{"formula": "trigonal ZrTiSnS6", "sg": "#156", "case": "uniaxially strained by +1% along [11-20]", "xc": "PET-OMAD-S+D3(BJ) (machine-learned potential)", "energy relative to the unstrained structure [meV/atom]": 0.789, "stress along the uniaxial loading direction (positive for tension) [GPa]": 1.266}
{"formula": "monoclinic CoAuBi3", "sg": "#11", "case": "+2% biaxial strain parallel to (001), zero out-of-plane strain", "xc": "PET-OMat-S (machine-learned potential)", "energy relative to the unstrained structure [meV/atom]": 6.829, "⟨σ_∥⟩ (tension positive) [GPa]": 2.029}
{"formula": "rhombohedral potassium niobate", "case": "uniaxially strained by +4.5% along [11-20], zero transverse strain", "xc": "DFT (r2SCAN)", "energy relative to the unstrained structure [meV/atom]": 15.82, "stress along the uniaxial loading direction (positive for tension) [GPa]": 8.427}
{"formula": "cubic NbCo2Zn", "sg": "#225", "case": "+2.4% isotropic strain within the (001) plane", "xc": "DFT (LDA)", "remark": "doubtful", "energy relative to the unstrained structure [meV/atom]": 2.657, "⟨σ_∥⟩ (tension positive) [GPa]": 2.985}
{"formula": "tetragonal SrLa2S2F4", "sg": "#139", "case": "-0.5% isotropic strain within the (001) plane", "xc": "AM05", "energy relative to the unstrained structure [meV/atom]": 0.540, "⟨σ_∥⟩ (tension positive) [GPa]": -0.763}
{"formula": "ZnO", "sg": "F-43m", "case": "-2.4% uniaxial strain along [110], other dimensions held", "xc": "DFT (PBEsol)", "energy relative to the unstrained structure [meV/atom]": 5.831, "stress along the uniaxial loading direction (positive for tension) [GPa]": -5.288}
{"formula": "tetragonal tantalum phosphide", "sg": "#109", "case": "uniaxially strained by -1.6% along [110]", "xc": "DFT (r2SCAN)", "energy relative to the unstrained structure [meV/atom]": 5.213, "stress along the uniaxial loading direction (positive for tension) [GPa]": -6.698}
{"formula": "trigonal GeSnS3Te", "sg": "#156", "case": "-1.5% isotropic strain within the (0001) plane", "xc": "r2SCAN+D3(BJ)", "remark": "doubtful", "energy relative to the unstrained structure [meV/atom]": 4.668}
{"formula": "orthorhombic Al3NPAs", "sg": "#44", "case": "uniaxially strained by +1% along [010], zero transverse strain", "xc": "LAK", "energy relative to the unstrained structure [meV/atom]": 1.029, "stress along the uniaxial loading direction (positive for tension) [GPa]": 1.994}
{"formula": "monoclinic Ga2AlTe3", "sg": "#12", "case": "uniaxially strained by -1.2% along [010]", "xc": "r2SCAN+D3(BJ)", "energy relative to the unstrained structure [meV/atom]": 0.937, "stress along the uniaxial loading direction (positive for tension) [GPa]": -0.822}
{"formula": "SnSi7", "sg": "P-4m2", "case": "+1% biaxial strain in the (001) plane, other dimensions held", "xc": "GFN1-xTB (tight binding)", "energy relative to the unstrained structure [meV/atom]": 2.459, "⟨σ_∥⟩ (tension positive) [GPa]": 1.671}
{"formula": "tetragonal Al2GeS", "sg": "#122", "case": "-1.5% biaxial strain parallel to (110), zero out-of-plane strain", "xc": "SG4", "energy relative to the unstrained structure [meV/atom]": 5.323, "⟨σ_∥⟩ (tension positive) [GPa]": -2.615}